Q: What does RPBE give for a single Ru adatom on Co(0001) with In in a quarter of its top layer (remark: the same calculation in r2SCAN+rVV10 missed its lab check on metal adatoms; the adatom is metastable, as it's lower once it enters or rearranges the surface; the added element's arrangement is assumed)?
A: The adsorption energy relative to the free atom (negative = bound) is -4.482 eV.

Task: estimate the r2SCAN+rVV10 result for one adsorbed Mn atom on an Mo(110) substrate (remark: this method missed its lab check on metal adatoms).
Answer: adsorption energy relative to the free atom (negative = bound) -3.312 eV

Task: estimate the RPBE result for an isolated Ge adatom on clean Ta-terminated θ-TaN(0001) (remark: not checked against measurements).
Answer: adsorption energy relative to the free atom (negative = bound) -4.468 eV

Q: What does PBEsol give for a single Al atom adsorbed on the Cu(111) surface at a biaxial tensile strain of 1.5% (remark: the same calculation in r2SCAN+rVV10 missed its lab check on metal adatoms)?
A: The adsorption energy relative to the free atom (negative = bound) is -3.424 eV.

Q: What does r2SCAN+rVV10 give for Cu on Ta(110)-supported pseudomorphic bilayer W (one adatom) (remark: this method missed its lab check on metal adatoms; the added element's arrangement is assumed)?
A: The adsorption energy relative to the free atom (negative = bound) is -3.884 eV.

Task: estimate the RPBE result for a single ruthenium adatom on ruthenium (0001) with platinum on a quarter of the top-layer lattice sites (remark: the same calculation in r2SCAN+rVV10 missed its lab check on metal adatoms; the added element's arrangement is assumed).
Answer: adsorption energy relative to the free atom (negative = bound) -4.755 eV

Q: What does rev-vdW-DF2 give for a single Cu adatom on TiN(111), with a full layer of O in the places of the next N, and H on one O in three (remark: the same calculation in r2SCAN+rVV10 missed its lab check on metal adatoms; the adatom is only metastable, as it can react with the surface; an idealized termination)?
A: The adsorption energy relative to the free atom (negative = bound) is -0.999 eV.

Task: estimate the r2SCAN+rVV10 result for an adsorbed Ag monomer on Si(100)-(2×1) with one H at each end of every surface dimer (remark: this method missed its lab check on metal adatoms; it lies within the top layers, so is no ordinary adatom).
Answer: adsorption energy relative to the free atom (negative = bound) -1.197 eV

Task: estimate the rev-vdW-DF2 result for a single Cu adatom on bare ZrN(100) (remark: the same calculation in r2SCAN+rVV10 missed its lab check on metal adatoms; the program warned about an electronic state).
Answer: adsorption energy relative to the free atom (negative = bound) -2.246 eV

Task: estimate the PBEsol result for a single W adatom on monolayer WSe2 (remark: the same calculation in r2SCAN+rVV10 missed its lab check on metal adatoms; the adatom is metastable, as it's lower once it enters or rearranges the surface).
Answer: adsorption energy relative to the free atom (negative = bound) -1.544 eV

Q: What does RPBE give for a single Mo adatom on bare CoSi2(111), ending in a Si-Co-Si trilayer (remark: the same calculation in r2SCAN+rVV10 missed its lab check on metal adatoms)?
A: The adsorption energy relative to the free atom (negative = bound) is -5.489 eV.

Task: estimate the RPBE result for a single Ag adatom on Ag(111) at −3% biaxial strain (remark: the same calculation in r2SCAN+rVV10 missed its lab check on metal adatoms).
Answer: adsorption energy relative to the free atom (negative = bound) -1.426 eV

Task: estimate the r2SCAN+rVV10 result for a single W adatom on monolayer h-BN (remark: this method missed its lab check on metal adatoms).
Answer: adsorption energy relative to the free atom (negative = bound) -0.339 eV

Q: What does PBEsol give for a single H adatom on bare rutile TiO2(110) (remark: not checked against measurements; depends on the slab's thickness)?
A: The adsorption energy relative to the free atom (negative = bound) is -2.796 eV.

Q: What does r2SCAN+rVV10 give for Cu on Ir(111)-supported pseudomorphic bilayer Pt (one adatom) (remark: this method missed its lab check on metal adatoms; the added element's arrangement is assumed)?
A: The adsorption energy relative to the free atom (negative = bound) is -3.588 eV.

Task: estimate the r2SCAN+rVV10 result for a single Co adatom on bare α-quartz SiO2(0001), closed by siloxane bridges (remark: this method missed its lab check on metal adatoms).
Answer: adsorption energy relative to the free atom (negative = bound) -0.339 eV

Task: estimate the rev-vdW-DF2 result for a lone niobium adatom on monolayer MoS2 (remark: the same calculation in r2SCAN+rVV10 missed its lab check on metal adatoms).
Answer: adsorption energy relative to the free atom (negative = bound) -2.948 eV

Task: estimate the r2SCAN+rVV10 result for a single Cu adatom on W(110) with Ga in a quarter of its top layer (remark: this method missed its lab check on metal adatoms; the added element's arrangement is assumed).
Answer: adsorption energy relative to the free atom (negative = bound) -3.747 eV

Task: estimate the RPBE result for one Al atom adsorbed on bare NiSi(010) (Pnma, b < a and b < c) (remark: the same calculation in r2SCAN+rVV10 missed its lab check on metal adatoms; the thin slab distorts; the surface is metastable, as it has a lower form).
Answer: adsorption energy relative to the free atom (negative = bound) -3.800 eV

Q: What does r2SCAN+rVV10 give for one adsorbed Cu atom on an Rh(110) substrate (remark: this method missed its lab check on metal adatoms; the slab's magnetism may be an artefact)?
A: The adsorption energy relative to the free atom (negative = bound) is -4.076 eV.

Task: estimate the rev-vdW-DF2 result for Ge on graphene (one adsorbed atom) (remark: not checked against measurements).
Answer: adsorption energy relative to the free atom (negative = bound) -0.564 eV

Q: What does PBEsol give for a single Rh adatom on clean GaAs(110) (remark: the same calculation in r2SCAN+rVV10 missed its lab check on metal adatoms; it lies within the top layers, so is no ordinary adatom)?
A: The adsorption energy relative to the free atom (negative = bound) is -5.542 eV.

Q: What does r2SCAN+rVV10 give for a single Cu adatom on one layer of pseudomorphic Ag on Pt(111) (remark: this method missed its lab check on metal adatoms; the slab's magnetism may be an artefact; the added element's arrangement is assumed)?
A: The adsorption energy relative to the free atom (negative = bound) is -2.920 eV.

Task: estimate the RPBE result for a single Ru adatom on clean TaC(100) (remark: the same calculation in r2SCAN+rVV10 missed its lab check on metal adatoms).
Answer: adsorption energy relative to the free atom (negative = bound) -4.196 eV